r²SCAN with semicore states run on a-InGaZnO4 obtained at a quenching rate of 270 K ps⁻¹, Ga atom (bonded to 4 O at 1.83 to 1.88 Å), defect-free quenched configuration #7 (remark: such values missed their lab check; a learned potential made the glass) finished: ⁷¹Ga quadrupolar coupling constant C_Q = 15.3 MHz